According to HSEsol+SOC, SrCaSn2O6 in Imm2 has a calculated direct gap Eg,dir of 3.720 eV.